At the GGA-PBEsol level, a (100)-oriented surface of SSe4Sn5 (C2/m, No. 12) (18.1 Å thick) (remark: doubtful: the cells may differ in a second way, such as a distortion that only some of them made, so their differences needn't come from the stated change) shows a surface energy per unit area of 0.33 J m⁻². According to GGA-PBEsol, a (010)-oriented surface of AsMn2P (Pmn21, No. 31) (10.6 Å thick) has a surface energy per unit area of 2.21 J m⁻². According to r²SCAN, a (110)-oriented surface of TiVFeCo intermetallic (F-43m, No. 216) (6.1 Å thick) (remark: doubtful) has a surface energy per unit area of 2.35 J m⁻². According to r²SCAN, a (100)-oriented surface of LaAu3Al3 intermetallic (Pmmn, No. 59) (8.8 Å thick) has a surface energy per unit area of 1.18 J m⁻².